Calculated properties

When tetragonal perovskite strontium zirconate is calculated with r2SCAN meta-GGA, the computed Eg is 4.16 eV.

We ran DFT (PBEsol) on Bi2 Nb1 Te3 [P3̄m1] and found that its computed Eg is 0.00 eV.

We ran PBE0@PBE on Al1 Ga1 In1 P3 [Cm] and found that its computed Eg is 2.85 eV.

When Mo1 Re3 S5 Se3 [Pm] is calculated with PBE+D3(BJ), the computed Eg is 0.00 eV.

We ran DFT-LDA on Cl2 Ga2 O5 Sr3 [I4/mmm] (same cell size and shape as Ca₃Ga₂O₅Cl₂) and found that its computed Eg is 2.62 eV.

When ordered Cd₀.₂Hg₀.₈S [I4̄m2] is calculated with DFT (PBEsol), the computed Eg is 0.00 eV.

When Cd1 Pb1 Se1 Te1 [R3m] (uniaxial strain ∥ [0001]: +1.6%) is calculated with PBEsol0, the computed Eg is 1.07 eV.

We ran HSE06@PBE on ordered CdS₀.₇₅Se₀.₂₅ [P4̄3m] (uniaxial strain ∥ [110]: -2%) and found that its computed Eg is 1.63 eV.

When Hf1 O6 Pb2 Ti1 [Pmm2] (uniaxial strain ∥ [010]: -0.75%) is calculated with DFT (PBEsol), the computed Eg is 2.23 eV.

When ordered Hf₀.₅Zr₀.₅O₂ [P4̄m2] (pressurized to 6 GPa) is calculated with GW (G0W0@PBE), the computed Eg is 5.92 eV.

We ran HSE06 hybrid DFT on Al2 N7 P1 Sb6 [Cm] and found that its computed Eg is 0.00 eV.

When O5 W1 Zr1 [I4mm] (pressurized to 20 GPa) is calculated with DFT (PBEsol), the computed Eg is 1.60 eV.

When K2 O6 Ti1 W1 [Amm2] is calculated with PW91, the computed Eg is 0.21 eV.

When cubic rubidium cadmium fluoride [Pm3̄m] (shear strain of +2.25% between the [001] and [110] directions) is calculated with HSE06@PBE, the computed Eg is 5.13 eV.

We ran DFT-LDA on Al1 Cu2 O4 Sc1 [C2/m] and found that its computed Eg is 2.00 eV.

When GeSnO4 [Cmmm] is calculated with PBEsol+U, the computed Eg is 0.33 eV.